Simulation summary

compound, symmetry, system, functional, mean in-plane tensile surface stress [N/m]
Cu3 Se1 Te3 V1(112̄0) surface, R3m, "terminated by a half layer of Cu₂Te₂, with CuVTeSe beneath", r2SCAN, 0.2
Ru1 Ta2(001) surface, I4/mmm, "terminated by a half layer of Ru, with Ta beneath", r2SCAN, 4.1
zinc-blende GaAs, F-43m, "(100) surface, ending in half a plane of Ga over As", r2SCAN, 0.1
Ni1 Si2(110) surface, Cmce, "Si-terminated, with Ni beneath", r2SCAN, 2.5
C4 Hf1 Ta5(201̄) surface, C2/m, "terminated by a half layer of Ta, with 2 C beneath", r2SCAN, 3.6
Ho1 Ru1 Si1(101) surface, Pnma, "Ho-terminated, with HoSi beneath", r2SCAN, 1.9
Al4 Au1 Ca2 Pd1(010) surface, Amm2, "Al4 Au1 Ca2 Pd1-terminated, with Al4 Au1 Ca2 Pd1 beneath", r2SCAN, 1.6
cubic perovskite LaTiO₃(211) surface, -, "terminated by a half layer of O, with LaTiO beneath", r2SCAN, 1.3
Co1 Na4 O4(101) surface, P1̄, "Na-terminated, with NaO beneath", r2SCAN+U, 0.3
Ba1 Fe3 O12 P3(010) surface, Imma, "terminated by a half layer of O, with a half layer of BaPO₂, a half layer of O and FeO₂ beneath", r2SCAN+U, 1.6
Ag2 Fe1 Ge1 Se4(110) surface, Pmn2₁, "Fe-terminated, with Se beneath", r2SCAN, -0.1
Ge4 Y3(100) surface, Cmcm, "Ge4 Y3-terminated, with Ge4 Y3 beneath", r2SCAN, -0.1
beta-NH₄LiSO₄(010) surface, Pna2₁, "H-terminated, with H, NO and 2 H beneath", r2SCAN, 0.0
Cd8 Ge4 Sr3(101) surface, I4/mmm, "terminated by a half layer of Sr, with Cd and Cd beneath", r2SCAN, 0.6
ZrMnSi, Pnma, "(101) surface, ending in ZrSi over Zr", r2SCAN, 1.2
Cu2ZrIn, Fm-3m, "(100) surface, ending in half a plane of Cu over ZrIn", r2SCAN, 1.7